First-principles data

DFT-r2SCAN run on YHfN2 (#166) finished: mean atomic volume = 12.9 A^3/atom
DFT-r2SCAN run on LaY2Mg2 (Cmcm) finished: mean atomic volume = 30.3 A^3/atom